Computed values

When an O atom (neighbours Ga at 1.90 Å (which has 5 O), Zn at 1.91 Å (5 O), In at 2.08 Å (5 O); 2.57 Å from the defect) at an O vacancy (charge +2; the missing O was bonded to 3 In and 1 Zn; nearest metals In at 2.4 Å, In at 2.5 Å, In at 2.6 Å, Zn at 2.8 Å and In at 3.5 Å) in amorphous In-Ga-Zn oxide (In:Ga:Zn = 3:1:2) is calculated with r2SCAN ΔSCF (remark: not checked against measurements; a learned potential made the glass; without the cell's charged background, about 0.2 eV higher per unit of positive charge), the ΔE_B(O 1s) with respect to the pristine-film O average is 0.03 eV.
When an O atom (bonded to 2 Si at 1.57 to 1.74 Å with an angle of 154°; 3.5 Å from the defect's centre; 4.7 Å into the amorphous SiO2 from the interface) at an O dangling bond (backed by one Si) (charge -1; 3.1 Å into the amorphous SiO2 from the interface) in a stack of Si(001) with an overlayer of SiO2 (model 4) is calculated with r2SCAN ΔSCF on HSE06 geometries (remark: atoms' shifts narrowly missed their lab check; one small model of the interface), the change in the same atom's O 1s binding energy on introducing the defect is -2.29 eV.
We ran PBEsol ΔSCF on HSE06 geometries on an O atom (bonded to 3 Hf at 2.00 to 2.11 Å; 1.7 Å into the amorphous HfO2 from the interface) in a stack of HfO2 on In-terminated InAs(001) (remark: atoms' shifts narrowly missed their lab check; one small model of the interface) and found that its ΔE_B(O 1s) referenced to the average line position inside the a-HfO2 layer is -0.37 eV, its O 1s binding energy shift without final-state screening, measured from the average line inside the amorphous HfO2 is -0.30 eV and its total minus initial-state O 1s core-level shift (both relative to the mean line inside the amorphous HfO2) is -0.07 eV.
When the O-O pair (O_i–O_N) in beta-Si3N4 (charge -3, on the N site with 3 Si at 1.73 to 1.74 Å, atom: O with 2 Si at 1.73 to 1.76 Å, part of the defect) is calculated with PBEsol ΔSCF on r2SCAN geometries (remark: such values missed their lab check), the O 1s core-level binding energy shift relative to substitutional O on the N site in charge state +1 is -6.23 eV.
We ran RPBE ΔSCF on r2SCAN+rVV10 geometries on an O atom (bonded to H and C, and to Ir of the surface; donating an H bond to O) of intact adsorbed acetylacetone (enol) on Ir(111), with a quarter layer of O in fcc hollows (2×2) (coverage 0.98 per nm²) (remark: not checked against measurements; a bond of the surface opens) and found that its core-level O 1s binding-energy shift (relative to O bonded to H and C in gaseous Hacac, after adding the adsorbate-free surface's work function) is -1.59 eV.
When an O atom (bonded to 1 Si at 1.65 Å and 2 Al at 1.89 to 1.93 Å; 0.8 Å into the amorphous SiO2 from the interface) in a stack of a-Al2O3/a-SiO2 stack is calculated with r2SCAN ΔSCF on HSE06 geometries (remark: atoms' shifts narrowly missed their lab check; one small model of the interface; includes this model's interface dipole), the ΔE_B(O 1s) referenced to the average line position inside the a-Al2O3 layer is 0.39 eV.
When an O atom (neighbours Ga at 1.81 Å (which has 4 O), Ga at 1.89 Å (4 O), In at 2.15 Å (6 O)) in InGaZnO4 quenched into the amorphous state at 3 K ps⁻¹ (pristine, quenched model 5) is calculated with LAK ΔSCF on r2SCAN geometries (remark: not checked against measurements; a learned potential made the glass), the ΔE_B(O 1s) with respect to the pristine-film O average is 0.42 eV.
When an O atom (of a hydroxyl; neighbours In at 2.27 Å (which has 6 O), In at 2.27 Å (5 O), In at 2.40 Å (5 O); H at 0.987 Å; 0.99 Å from the defect) at an O vacancy holding two H (charge +2; as one H on metal and a hydroxyl; the missing O was bonded to 3 In; nearest metals In at 1.9 Å, In at 2.1 Å, In at 2.3 Å, In at 3.1 Å and Ga at 3.3 Å) in a-InGaZnO (In:Ga:Zn = 2:1:1) is calculated with r2SCAN ΔSCF (remark: a learned potential made the glass; without the cell's charged background, about 0.2 eV higher per unit of positive charge), the ΔE_B(O 1s) with respect to the pristine-film O average is 1.49 eV.
When As on Si's site next to interstitial F in alpha-quartz SiO2 (P3221) (charge 0, atom: O with 1 Si at 1.65 Å and 1 As at 1.73 Å, 1.7 Å from the defect) is calculated with PBEsol ΔSCF on r2SCAN geometries (remark: such values missed their lab check), the O 1s binding energy shift with respect to the pristine bulk is 0.10 eV.
When an interstitial N atom in m-HfO2 (charge -1, on the O site with 3 Hf at 2.04 to 2.14 Å, atom: O with 1 N at 1.51 Å and 3 Hf at 2.20 to 2.30 Å, 1.5 Å from the defect) is calculated with r2SCAN ΔSCF (remark: such values missed their lab check), the oxygen 1s core-electron binding energy minus its value at the same site in the defect-free lattice is 1.16 eV, the O 1s XPS chemical shift vs. the mean of all oxygen sites in the defect-free crystal is 0.92 eV, the initial-state term of ΔE_B(O 1s) (defective minus perfect crystal, same site) is 1.39 eV and the final-state contribution to the O 1s core-level shift relative to the same site in the perfect crystal is -0.23 eV.
When an O atom (neighbours Ga at 1.90 Å (which has 4 O), Zn at 2.02 Å (5 O), Zn at 2.07 Å (4 O), Zn at 2.10 Å (5 O); 3.96 Å from the defect) at an O vacancy (charge 0; the missing O was bonded to 1 In, 1 Ga and 1 Zn; nearest metals Ga at 1.4 Å, Zn at 1.5 Å, In at 2.8 Å, Ga at 3.3 Å and Zn at 3.5 Å) in a-InGaZnO (In:Ga:Zn = 1:1:4) is calculated with HSE06 ΔSCF on r2SCAN geometries (remark: not checked against measurements; a learned potential made the glass), the ΔE_B(O 1s) with respect to the pristine-film O average is -0.25 eV.
We ran PBEsol ΔSCF on r2SCAN geometries on an interstitial O atom in indium phosphide InP (charge 0, atom: O with 1 P at 1.58 Å and 1 In at 2.09 Å, part of the defect) (remark: such values missed their lab check; one k-point can split like atoms by about 0.3 eV) and found that its O 1s core-level binding energy shift relative to substitutional O on the P site in charge state +1 is -0.43 eV.
When an O atom (bonded to 2 Si at 1.62 to 1.72 Å with an angle of 151°; 1.7 Å from the defect's centre; 0.2 Å into the amorphous SiO2 from the Si/SiO2 interface at the channel's upper face) at a Si dangling bond (backed by two Si and one O) (charge -1; at the Si/SiO2 interface at the channel's upper face) in a stack of (001) silicon with HfO2 over a nitrogen-containing SiO2 interlayer is calculated with PBEsol ΔSCF on HSE06 geometries (remark: atoms' shifts narrowly missed their lab check; one small model of the interface), the O 1s core-level shift relative to the mean binding energy inside the defect-free amorphous SiO2 on the channel's upper face is -1.71 eV, the initial-state part of the O 1s shift (relative to the mean line inside the amorphous SiO2 on the channel's upper face without the defect) is -0.61 eV and the final-state (screening) part of the O 1s shift (relative to the mean line inside the amorphous SiO2 on the channel's upper face without the defect) is -1.10 eV.
We ran PBEsol ΔSCF on r2SCAN geometries on interstitial H in anatase TiO2 (I41/amd) (charge +1, atom: O with 1 H at 0.98 Å and 3 Ti at 2.09 to 2.18 Å, 1.0 Å from the defect) (remark: such values missed their lab check; r2SCAN's shift here is over 25% off that measured for like bonds) and found that its O 1s binding energy shift with respect to the pristine bulk is 1.68 eV.
When an O atom (in C9H21O3Ti; bonded to C and Ti; accepting an H bond from O; one of 3 alike) of the adsorbed product of the step O-H* + Ti(OiPr)4 → O-Ti(OiPr)3* + iPrOH on α-Al2O3 (0001) (hydroxylated, bridging OH: 15.3 nm⁻²) (adsorbed at a surface density of 0.73 × 10¹⁴ per cm²) is calculated with PBEsol ΔSCF on r2SCAN+rVV10 geometries (remark: not checked against measurements; the product may have lower forms), the core-level O 1s binding-energy shift (relative to O bonded to C and Ti in gaseous Ti(OiPr)4) is -1.64 eV.
When an O atom (bonded to 2 Si at 1.65 to 1.68 Å with an angle of 121°; 4.9 Å from the defect's centre; 0.7 Å into the amorphous SiO2 from the interface) at an O vacancy (charge 0; 0.6 Å into the amorphous SiO2 from the interface) in a stack of SiO2 layer on the 4H-SiC(11-20) surface is calculated with PBEsol ΔSCF on HSE06 geometries (remark: atoms' shifts narrowly missed their lab check; one small model of the interface), the O 1s CLS vs. mean BE inside defect-free a-SiO2 is -0.55 eV, the initial-state contribution to the O 1s core-level shift relative to the mean line position inside defect-free amorphous SiO2 is 0.45 eV and the final-state contribution to the O 1s core-level shift relative to the mean line inside defect-free amorphous SiO2 is -1.00 eV.
When an O atom (bonded to 2 Si at 1.62 to 1.63 Å with an angle of 133°; 3.2 Å into the amorphous SiO2 from the electrode's outer plane) in a stack of W(110)/a-SiO2/W(110) MIM structure with 1.8 added oxygen atoms per nm² is calculated with PBEsol ΔSCF on r2SCAN geometries (remark: atoms' shifts narrowly missed their lab check; one small model of the interface; the stack has a lower, rebuilt form; the shift's zero is unsure by a few tenths of an eV), the O 1s CLS vs. mean BE in a-SiO2 at 3–5.5 Å from the metal is -0.30 eV, the initial-state contribution to the O 1s core-level shift relative to the mean line in the amorphous SiO2 at 3 to 5.5 Å from the metal is 0.17 eV and the O 1s binding-energy shift due to final-state effects (reference: average line in amorphous SiO2, 3 to 5.5 Å from the metal) is -0.47 eV.
We ran LAK ΔSCF on r2SCAN geometries on an O atom (neighbours Ga at 1.85 Å (which has 4 O), Ga at 1.98 Å (5 O), In at 2.13 Å (5 O); 3.13 Å from the defect) at an O vacancy (charge 0; the missing O was bonded to 4 In; nearest metals In at 1.9 Å, In at 2.1 Å, In at 2.2 Å, Ga at 3.3 Å and In at 3.6 Å) in amorphous oxide of In and Ga in the atomic ratio 1:2 (remark: not checked against measurements; a learned potential made the glass) and found that its ΔE_B(O 1s) with respect to the pristine-film O average is -0.25 eV.
We ran PBEsol ΔSCF on r2SCAN geometries on an O atom (bonded to 1 Hf at 1.94 Å, 1 Ti at 2.00 Å and 1 Y at 2.10 Å; bonded to the added Y; 1.9 Å into the monoclinic HfO2(010) from the electrode's outer plane) at Y on Hf's site (2.8 Å into the monoclinic HfO2(010) from the electrode's outer plane) in a stack of MIM structure with a monoclinic HfO2(010) dielectric and TiN(001) electrodes (remark: atoms' shifts narrowly missed their lab check; one small model of the interface; the stack has a lower, rebuilt form; the shift's zero is unsure by a few tenths of an eV) and found that its BE(O 1s) − mean BE(O 1s in defect-free monoclinic HfO2(010), 3–5.5 Å from the metal) is -0.83 eV, its initial-state contribution to the O 1s core-level shift relative to the average line 3 to 5.5 Å from the metal in defect-free monoclinic HfO2(010) is -0.64 eV and its final-state contribution to the O 1s core-level shift relative to the average line 3 to 5.5 Å from the metal in defect-free monoclinic HfO2(010) is -0.19 eV.
When an O atom (neighbours Ga at 1.85 Å (which has 4 O), Ga at 1.86 Å (4 O), Ga at 1.92 Å (4 O); 2.78 Å from the defect) at an O vacancy holding one H (charge +1; as H on metal; the missing O was bonded to 2 Ga and 2 Zn; nearest metals Ga at 1.9 Å, Zn at 2.0 Å, Zn at 2.3 Å, Ga at 2.4 Å and Ga at 3.2 Å) in amorphous oxide of Ga and Zn in the atomic ratio 5:1 is calculated with LAK ΔSCF on r2SCAN geometries (remark: not checked against measurements; a learned potential made the glass; without the cell's charged background, about 0.2 eV higher per unit of positive charge), the ΔE_B(O 1s) with respect to the pristine-film O average is 1.10 eV.
We ran PBEsol ΔSCF on r2SCAN geometries on the O-H pair (O_i–H_i) in cubic In2O3 (charge +1, atom: O with 1 O at 1.49 Å and 3 In at 2.16 to 2.25 Å, bonded to the defect's own O) (remark: such values missed their lab check) and found that its O 1s binding energy shift with respect to the pristine bulk is 2.60 eV.
We ran HSE06 ΔSCF on r2SCAN geometries on the O-O pair (O_i–O_C) in 4H-SiC (P63mc) (4H polytype, charge +2, on the C site with 4 Si at 1.88 to 1.90 Å, atom: O with 3 Si at 1.80 to 1.83 Å and 1 O at 2.24 Å, part of the defect) (remark: such values missed their lab check) and found that its O 1s core-level binding energy shift relative to substitutional O on the C site in charge state +2 is -0.16 eV.
We ran LAK ΔSCF on r2SCAN geometries on an O atom (neighbours Ga at 1.89 Å (which has 3 O), Zn at 1.98 Å (4 O), Zn at 2.07 Å (4 O), In at 2.27 Å (6 O); 2.43 Å from the defect) at an O vacancy (charge 0; the missing O was bonded to 2 Ga and 1 Zn; nearest metals Ga at 1.4 Å, Ga at 1.4 Å, Zn at 2.1 Å, In at 3.1 Å and Zn at 3.2 Å) in a-InGaZnO (In:Ga:Zn = 1:1:2) (remark: not checked against measurements; a learned potential made the glass) and found that its ΔE_B(O 1s) with respect to the pristine-film O average is 0.24 eV.
We ran HSE06 ΔSCF on r2SCAN geometries on an O atom (neighbours Zn at 1.92 Å (which has 4 O), Zn at 1.92 Å (4 O), In at 2.24 Å (5 O), In at 2.44 Å (6 O)) in amorphous In-Zn oxide (In:Zn = 1:1) (defect-free, quenched sample 2) (remark: not checked against measurements; a learned potential made the glass) and found that its ΔE_B(O 1s) with respect to the pristine-film O average is 0.15 eV.
We ran HSE06 ΔSCF on r2SCAN geometries on an O atom (neighbours Zn at 1.90 Å (which has 4 O), Zn at 1.93 Å (4 O), In at 2.08 Å (5 O); 2.77 Å from the defect) at an O vacancy holding two H (charge 0; as two H on metals; the missing O was bonded to 1 In and 3 Zn; nearest metals Zn at 1.9 Å, Zn at 2.1 Å, Zn at 2.2 Å, In at 2.3 Å and Zn at 3.0 Å) in amorphous oxide of In and Zn in the atomic ratio 1:3 (remark: not checked against measurements; a learned potential made the glass) and found that its ΔE_B(O 1s) with respect to the pristine-film O average is -0.36 eV.
We ran PBEsol ΔSCF on HSE06 geometries on an O atom (bonded to 3 Al at 1.78 to 2.06 Å; 2.2 Å from the defect's centre; 5.4 Å into the amorphous Al2O3 from the interface) at interstitial H (charge +1; 4.2 Å into the amorphous Al2O3 from the interface) in a stack of a-Al2O3/bixbyite In2O3(001) (remark: atoms' shifts narrowly missed their lab check; one small model of the interface; includes a wider rearrangement of the stack; includes this model's interface dipole) and found that its core-level O 1s binding-energy shift (relative to the mean line inside the bixbyite In2O3 without the defect) is 1.43 eV, its initial-state part of the O 1s shift (relative to the mean line inside the bixbyite In2O3 without the defect) is 0.12 eV and its final-state (screening) part of the O 1s shift (relative to the mean line inside the bixbyite In2O3 without the defect) is 1.31 eV.
We ran LAK ΔSCF on r2SCAN geometries on an O atom (neighbours Ga at 1.81 Å (which has 4 O), Zn at 1.92 Å (4 O), In at 2.11 Å (5 O); 2.8 Å from the defect) at an O vacancy (charge 0; the missing O was bonded to 2 In, 1 Ga and 1 Zn; nearest metals Ga at 1.8 Å, In at 2.1 Å, In at 2.1 Å, Zn at 2.5 Å and Ga at 3.5 Å) in a-InGaZnO (In:Ga:Zn = 5:1:3) (remark: not checked against measurements; a learned potential made the glass) and found that its ΔE_B(O 1s) with respect to the pristine-film O average is 0.32 eV.
We ran PBEsol ΔSCF on r2SCAN geometries on an O atom (bonded to 1 Al at 1.85 Å and 2 Hf at 2.03 to 2.73 Å; 2.0 Å into the amorphous HfO2 from the electrode's outer plane) in a stack of Ti3AlC(001)/amorphous HfO2/Ti3AlC(001) (remark: atoms' shifts narrowly missed their lab check; one small model of the interface; the stack's own moments are left out; the shift's zero is unsure by a few tenths of an eV) and found that its O 1s CLS vs. mean BE in a-HfO2 at 3–5.5 Å from the metal is -1.16 eV, its initial-state contribution to the O 1s core-level shift relative to the mean line in the amorphous HfO2 at 3 to 5.5 Å from the metal is -0.75 eV and its O 1s binding-energy shift due to final-state effects (reference: average line in amorphous HfO2, 3 to 5.5 Å from the metal) is -0.41 eV.
When an O atom (in CO; bonded to C) of reacted CoCp(CO)2 (split into C6H5CoO (on Ru) and CO (on Ru)) on bare (0001)-oriented ruthenium surface (adsorbed at a surface density of 0.99 × 10¹⁴ per cm²) is calculated with PBEsol ΔSCF on r2SCAN+rVV10 geometries (remark: not checked against measurements; other products may be lower), the core-level O 1s binding-energy shift (relative to O bonded to C in gaseous CoCp(CO)2, after adding the adsorbate-free surface's work function) is -2.05 eV.
We ran PBEsol ΔSCF on HSE06 geometries on an O atom (bonded to 1 Al at 1.84 Å and 2 Hf at 2.08 to 2.12 Å; 2.8 Å from the defect's centre; 1.7 Å into the amorphous HfO2 from the interface) at an O vacancy (charge +1; spin moment 1 μB; 3.1 Å into the amorphous HfO2 from the interface) in a stack of amorphous HfO2 on amorphous Al2O3 (remark: atoms' shifts narrowly missed their lab check; one small model of the interface; the mean of any spin-split line) and found that its change in the same atom's O 1s binding energy on introducing the defect is 0.24 eV.
We ran r2SCAN ΔSCF on HSE06 geometries on an O atom (bonded to 4 Al at 1.78 to 2.15 Å; 2.4 Å from the defect's centre; 4.9 Å into the amorphous Al2O3 from the interface at the Ga face (0001) of Al0.25Ga0.75N) at an O vacancy (charge 0; 3.9 Å into the amorphous Al2O3 from the interface at the N face (000-1) of Al0.25Ga0.75N) in a stack of Al2O3 on Al0.25Ga0.75N(0001) (remark: atoms' shifts narrowly missed their lab check; one small model of the interface; the glass has partly ordered) and found that its O 1s CLS vs. mean BE inside defect-free a-Al2O3 is -0.32 eV.
We ran r2SCAN ΔSCF on HSE06 geometries on an O atom (bonded to 3 Al at 1.84 to 1.90 Å; 4.2 Å from the defect's centre; 5.3 Å into the amorphous Al2O3 from the interface at the N face (000-1) of GaN) at an O vacancy (charge +2; 4.8 Å into the amorphous Al2O3 from the interface at the Ga face (0001) of GaN) in a stack of Al2O3 on GaN(0001) (remark: atoms' shifts narrowly missed their lab check; one small model of the interface; the glass has partly ordered; includes a wider rearrangement of the stack) and found that its O 1s CLS vs. mean BE inside defect-free a-Al2O3 is 0.22 eV.